harmonic transition-state theory on rev-vdW-DF2 predicts that CH₃CH(CH₂)CH₃ ligand loss from adsorbed Al(CH₃CH(CH₂)CH₃)3, Al(CH₃CH(CH₂)CH₃)3* → Al(CH₃CH(CH₂)CH₃)2* + CH₃CH(CH₂)CH₃*, on the Al-terminated RuAl(100) surface (remark: this method missed its lab check on barriers) has a log10 of the forward rate constant in s⁻¹ (200 °C) of 5.9, a log10 of the forward rate constant in s⁻¹ (300 °C) of 7.3 and a log10 of the forward rate constant in s⁻¹ (400 °C) of 8.2.

RPBE//rev-vdW-DF2 predicts that O₂* splitting into 2 O* on Ir(211) precovered with 1.6 hfac per nm² (1.82 nm² cell, hfac: hexafluoroacetylacetonate) (remark: the clean surface's value is doubtful; the clean surface's cell may differ in width) has an energy of the transition state less that on the clean surface, both relative to the gas of -0.26 eV.

r2SCAN+rVV10 gives an N atom (bonded to N) of intact adsorbed N2 on clean (0001) surface of cobalt (coverage = 1.19/nm2) a bond length N-N of 1.11 Å and a height above the adsorbate-free surface's top heavy atom of 3.2 Å.

r2SCAN ΔSCF on r2SCAN+rVV10 geometries gives a surface N atom (bonded to 3 Ti, and to Si of the adsorbate; 0.1 Å above the adsorbate-free surface's top heavy atom) beside the adsorbed product of the step N-H* + SiH(NMe2)3 → N-SiH(NMe2)2* + HNMe2 on NH-terminated TiN(111) (1 ML of NH on the sites of the next N layer) (coverage = 1.08/nm2) (remark: its lab check passed, but had no case like this; an idealized termination; the product may have lower forms) a core-level N 1s binding energy (from the Fermi level, calibrated to one measured line) of 396.44 eV, a core-level N 1s binding-energy shift (relative to the substrate's own line) of -0.78 eV, an initial-state part of the N 1s shift (relative to the substrate's own line) of -1.15 eV and a final-state (screening) part of the N 1s shift (relative to the substrate's own line) of 0.37 eV.

DFT (r2SCAN) predicts that H_O (one H on an O site) in amorphous In-Ga-Mg oxide with In:Ga:Mg = 1:1:1 (charge: 0, H–Ga bond: 1.61 Å, H–In bond: 2.15 Å, nearest O to H: 2.73 Å) (remark: a learned potential made the glass) has a Bader charge of H of -0.46 e.

r2SCAN+rVV10 predicts that a shorted capacitor of tetragonal (P4mm) PbTiO3 (001) between RuO2-ended SrRuO3(001) electrodes (17 cation planes thick, ending in PbO, cubic perovskite SrRuO3 strained to fit the film, abrupt single-domain model, with Ca in place of all the outermost cations at its top interface, polarized toward the top interface) (remark: not checked against measurements; sensitive to spin; a band edge is near the Fermi level in r2SCAN+rVV10, so carriers may spill into the film) has an electric displacement field in the film's middle of 60.7 μC/cm².

DFT (r2SCAN) gives an O atom (bonded to 2 In and 1 Ga; 2.76 Å from the defect) at interstitial H (charge -1; as H on metal; nearest metals Zn at 1.7 Å, In at 1.8 Å, Zn at 2.8 Å, Ga at 3.1 Å and In at 3.2 Å) in amorphous phase of In-Ga-Zn-O with 3:1:1 cation stoichiometry (remark: such values missed their lab check; a learned potential made the glass; usually not the lowest form at this charge) a quadrupole coupling C_Q of ¹⁷O of 5.72 MHz and a field-gradient asymmetry η of 0.29.

r2SCAN molecular dynamics predicts that the recoil ejection of SiF from the surface of α-cristobalite SiO2(101) with 4.9 F per nm² (kick 25° from the outward normal at a random open azimuth to the group SiF as a whole, which has 3 Si-O bonds to the surface and whose Si lies 1.45 Å below the highest atom, 1.63 nm² cell at 0 K) (remark: not checked against measurements) has an outward kinetic energy left to the SiF once it has escaped (estimated after a recoil of 23.11 eV) of 0.68 eV and an outward kinetic energy left to the SiF once it has escaped (estimated after a recoil of 25.29 eV) of 3.21 eV.